Simulation summary

Bi₂Sb₄O₈BrCl in I4/mmm, #139 by GW (G0W0@HSE06) → calculated band gap 1.88 eV
Zr₂PdAu₃Al₂ intermetallic in P3m1, #156 by r²SCAN → calculated band gap 0.00 eV